DFT results

Crystal	Symmetry	System	Functional	Remark	Result
Sc2GaP	Cmcm, No. 63	+1% biaxial strain in the (001) plane, other dimensions held	PBEsol	-	lowest optical phonon at the zone centre (negative if imaginary) 78.01 cm⁻¹
Ta2NbSi3C6	P3m1, No. 156	-	MACE-MPA-0 (machine-learned potential)	-	lowest optical phonon at the zone centre (negative if imaginary) 25.03 cm⁻¹
ZnBeSe2	I-42d, No. 122	+4.5% shear strain between [110] and [001]	r2SCAN	-	lowest optical phonon at the zone centre (negative if imaginary) 90.34 cm⁻¹; mean electronic relative permittivity 6.012; long-wavelength refractive index (mean over directions) 2.452
Ba2PdO4	Cmmm	-	LDA	-	lowest optical phonon at the zone centre (negative if imaginary) 67.28 cm⁻¹
CaAgBi	P6_3mc, No. 186	-	LDA	-	lowest optical phonon at the zone centre (negative if imaginary) 59.12 cm⁻¹
SrCuP	P6_3/mmc, No. 194	on the lattice of BaCuP	PBEsol	-	lowest optical phonon at the zone centre (negative if imaginary) 73.85 cm⁻¹
Sn3C5	P-43m, No. 215	-	PBEsol	-	lowest optical phonon at the zone centre (negative if imaginary) 145.5 cm⁻¹
MgCu4In	F-43m	-	r2SCAN	-	lowest optical phonon at the zone centre (negative if imaginary) 96.72 cm⁻¹
PbRuTeO6	P312, No. 149	+2% biaxial strain in the (0001) plane	HSE06	-	lowest optical phonon at the zone centre (negative if imaginary) 63.15 cm⁻¹
ZnO (zinc oxide)	-	+0.8% biaxial strain in the (11-20) plane	PBEsol	-	lowest optical phonon at the zone centre (negative if imaginary) 87.19 cm⁻¹
Ag7P	Fm-3m, No. 225	-	PBEsol	-	lowest optical phonon at the zone centre (negative if imaginary) 23.76 cm⁻¹
GaAl2P2Sb	Imm2, No. 44	-	PET-OMAD-S+D3(BJ) (machine-learned potential)	-	lowest optical phonon at the zone centre (negative if imaginary) 64.68 cm⁻¹; mean lattice thermal conductivity at 300 K 21.50 W/(m K); mean lattice thermal conductivity at 300 K with a single isotope of each element 21.86 W/(m K)
Heusler MgPd2In	-	-	PBEsol	-	lowest optical phonon at the zone centre (negative if imaginary) 109.0 cm⁻¹
CsRbSF6	P3m1, No. 156	-	HSE06	-	lowest optical phonon at the zone centre (negative if imaginary) -32.56 cm⁻¹
MoPt2-type VPt2	Immm, No. 71	-0.75% biaxial strain in the (010) plane	PBEsol	-	lowest optical phonon at the zone centre (negative if imaginary) 110.8 cm⁻¹
Ga4Al3PAs6	R3m, No. 160	+3% uniaxial strain along [0001], other dimensions held	PBEsol	-	lowest optical phonon at the zone centre (negative if imaginary) 36.06 cm⁻¹
Ga5Al2As4Sb3	R3m, No. 160	-0.5% biaxial strain in the (10-10) plane	r2SCAN	-	lowest optical phonon at the zone centre (negative if imaginary) 31.78 cm⁻¹
In5PSb4	R3m	+3% biaxial strain in the (0001) plane, other dimensions held	r2SCAN	-	lowest optical phonon at the zone centre (negative if imaginary) 27.59 cm⁻¹
ZrV5Ga2N2	Amm2, No. 38	-	PET-MAD-S 1.6 (machine-learned potential)	-	lowest optical phonon at the zone centre (negative if imaginary) 93.66 cm⁻¹
anti-ThCr2Si2-type Gd2BiO2	-	+0.5% uniaxial strain along [001]	MACE-MPA-0 (machine-learned potential)	-	lowest optical phonon at the zone centre (negative if imaginary) 48.38 cm⁻¹
PdSe2 (palladium diselenide)	P2_1/c, No. 14	-	PBEsol	doubtful: the cell's symmetry or starting geometry may have kept it from a lower structure	lowest optical phonon at the zone centre (negative if imaginary) 48.55 cm⁻¹
Tl2ZrF6	P-3m1, No. 164	at 2.5 GPa	SOGGA	-	lowest optical phonon at the zone centre (negative if imaginary) 45.74 cm⁻¹; mean electronic relative permittivity 3.284; long-wavelength refractive index (mean over directions) 1.812; birefringence (extraordinary less ordinary index) -0.047
Sr4ZnIn	P4/mmm, No. 123	-2.4% uniaxial strain along [001]	r2SCAN	-	lowest optical phonon at the zone centre (negative if imaginary) 35.68 cm⁻¹
Cu3Zn5	Cmmm, No. 65	-	MACE-MPA-0 (machine-learned potential)	-	lowest optical phonon at the zone centre (negative if imaginary) 78.81 cm⁻¹